Simulation summary

DFT (r2SCAN) run on Zr3Mn2Ga6 (Pmmn) finished: d ln μ/d ln V of the magnetic moment μ = 0.93, bulk modulus −V(∂P/∂V) = 103 GPa
DFT (r2SCAN) run on antiferroelectric NaCN (Pmmn) finished: EFG Vzz (N) = -8.71 ×10²¹ V/m², asymmetry parameter η of the N EFG tensor = 0.09, absolute value of the nuclear quadrupole coupling constant of nitrogen = 4.30 MHz, highest nuclear quadrupole resonance frequency of nitrogen = 3.32 MHz
r2SCAN shifted to the HSE06 gap run on apatite-type strontium vanadate fluoride finished: ordinary index no at 589 nm (E ⊥ c) = 1.89, refractive index along the c axis at 589 nm = 1.88 [measured: refractive index = 1.8416 (at 589 nm, least principal value), refractive index = 1.8576 (at 589 nm, middle principal value)]
DFT (r2SCAN) run on Fe3Rh4 (I4/mmm, #139) finished: average partial charge on iron by Bader partitioning = 0.51 e, average partial charge on rhodium by Bader partitioning = -0.38 e